hydroxylated m-ZrO2(-111) with 4.5 × 10¹⁴ bridging OH/cm², reaction O-H* + Hf(MeCp)2Me(OMe) → O-Hf(MeCp)2(OMe)* + CH4 (Hf(MeCp)2Me(OMe) = methoxo(methyl)bis(methylcyclopentadienyl)hafnium), 1.33 nm² cell
functional: optB88-vdW//r²SCAN+rVV10
remark: r2SCAN+rVV10 missed its lab check on barriers; includes a rearrangement of the surface; other bonds change too
activation energy from the adsorbed state: 0.65 eV

amorphous In-Zn oxide (In:Zn = 1:1), O atom (bonded to 2 In and 1 Zn; 3.30 Å from the defect) at interstitial H (charge -1; as H on metal; nearest metals Zn at 1.7 Å, In at 1.9 Å, Zn at 2.5 Å, Zn at 3.2 Å and In at 3.3 Å)
functional: HSE06 on r²SCAN geometries
remark: such values missed their lab check; a learned potential made the glass; usually not the lowest form at this charge
¹⁷O QCC (C_Q): 5.81 MHz

gaseous BMe2I, name: iododimethylborane
functional: ωB97M-V without VV10//ωB97X-D3(BJ)
magnitude of the dipole moment: 1.91 D

gas-phase reaction SiF3(NEt2) → SiF3 + NEt2
functional: PBE0-D3(BJ)
interatomic distance from silicon to the nitrogen atom of the leaving ligand in the reactant: 1.671 Å
Wiberg-Mayer bond order to the leaving group (total): 0.90
k_rel (relaxed force constant) of the bond undergoing dissociation: 528 N/m
total Bader charge of the departing ligand in the reactant complex: -0.73 e
non-ZPE-corrected dissociation energy to fragments in their unrelaxed geometries: 451 kJ/mol